Simulation summary

CaSrSn2O6 (space group Fm-3m) by rigid-ion Morse (force field) → θ_D^el 562.0 K
CoCuAl2 (space group P-6m2) by PBE → enthalpy of formation -0.2 eV atom⁻¹